Calculated properties

crystal & symmetry & system & theory & theoretical band gap [eV] \\
\hline
tetragonal In6 Nb1 Sc4 Ti1 & I4/mmm, No. 139 & - & WC & 0.00 \\
trigonal La1 Mn1 O6 Sb1 & P312, No. 149 & -1% biaxial strain in the (10-10) plane & HSE06 hybrid DFT & 4.12 \\
InAl4P3As2 & Imm2 & -3.6% biaxial strain in the (001) plane & DD-r2SCANH & 2.14 \\
Mg2CdZn2S5 & I-4m2 & -1.5% biaxial strain in the (001) plane & DD-RSH-CAM & 4.12 \\